formula  space group  system  functional  calculated min. direct gap [eV]
BeGa₂Te₄  I4̄  +2% biaxial strain in the (001) plane, other dimensions held  RS-DDH  1.711
CdMg₂S₂Se  R3m  -  CAM-B3LYP  5.470